1. triclinic Y₂Pt₃Si (space group P1̄, triclinic), compare: mixture: LDA against the same mixture ΔE_LDA vs. competing-phase mixture 45 meV/atom
2. Tl2Hg3Se4 (space group C2/c), compare: mixture: LDA against the same mixture ΔE_LDA vs. competing-phase mixture -12 meV/atom
3. cubic Fe₂Sc₃Al₃O₁₂ (space group Ia3̄d, cubic), compare: mixture: LDA against the same mixture ΔE_LDA vs. competing-phase mixture 168 meV/atom